Si0.5Ge0.5(100)-(2×1), with one F on each dimer atom, etch step F2(g) → F (on a further Ge) + F (on its neighbour Ge and a further Ge), with the surface's Ge-Ge parted (the first reaction of F2 near the Si-Ge back bond of (*Ge)2SiF2; once the site has reacted with 1 F2), at a site where one Ge atom starts bonded to Si at 2.37, Ge at 2.43, Ge at 2.44, Ge at 2.44 Å, 1.22 nm² cell by transition-state theory on r2SCAN+rVV10 (remark: this method missed its lab check on barriers; another bond may react more easily; one random arrangement of the alloy) → log10 of the rate of crossing the barrier in s⁻¹ (from the gas at 1 Torr, per free site, 250 °C) 4.8, log10 of the rate of crossing the barrier in s⁻¹ (from the gas at 1 Torr, per free site, 600 °C) 4.4
(111) face of silicon with one hydrogen atom chemisorbed on every outermost atom, reaction Si-H* + AlCl3 → Si-AlCl2* + HCl (ligand exchange on a hydrogen-ended surface), 1.15 nm² supercell by transition-state theory on HSE06-D3(BJ)//r2SCAN+rVV10 (remark: not checked against measurements) → log10 of the rate of crossing the barrier in s⁻¹ (from the gas at 1 Torr, per free site, 100 °C) -7.5, log10 of the rate of crossing the barrier in s⁻¹ (from the gas at 1 Torr, per free site, 200 °C) -5.5, log10 of the rate of crossing the barrier in s⁻¹ (from the gas at 1 Torr, per free site, 300 °C) -4.2, log10 of the rate of crossing the barrier in s⁻¹ (from the gas at 1 Torr, per free site, 400 °C) -3.2, log10 of the rate constant of crossing the barrier in s⁻¹ (from the adsorbed state, 100 °C) -6.7, log10 of the rate constant of crossing the barrier in s⁻¹ (from the adsorbed state, 200 °C) -2.6